DFT results

* InGaZnO4 (amorphous, low density, 4.75 g/cm³), Zn atom (bonded to 4 O at 1.89 to 2.21 Å), defect-free, quenched sample 1: LAK on r2SCAN geometries (remark: such values missed their lab check; a learned potential made the glass; the sign means little, as η is near 1) C_Q (e²qQ/h) of ⁶⁷Zn 28.0 MHz